Simulation summary

[HSE06] Sb2InGaS6 (space group #146) (remark: doubtful: the cell and its end members may not have kept one structure): SbInS3–SbGaS3 mixing energy (R3c endmembers as reference) = 5.802 meV/atom